DFT results

Compound; Space group; Method; Mean atomic volume [A^3/atom]
Mn2IrGa; P4/mmm, #123; DFT-r2SCAN; 14.0